DFT results

(CH3)3CNH2 adsorbed on the MeCp-precovered Ir(111) surface (1.9 MeCp/nm²) (1.61 nm² cell) was studied in rev-vdW-DF2, where its minimum adsorbate–surface N–Ir distance equals 2.19 Å, its length of the longest C-C bond within the adsorbed species equals 1.54 Å and its C–N bond distance in the adsorbate equals 1.51 Å.